Calculated properties

formula & space group & case & theory & remark & net spin moment of the cell [μB] & largest spin moment on one atom [μB] \\
\hline
triclinic ordered InP$_{0.75}$Sb$_{0.25}$ & P1, #1 & Pb$_\text{In}$ center (site 1 of 8), substituted fraction x = 1/16 & DFT (LDA) & doubtful & 0.002 & 0.000 \\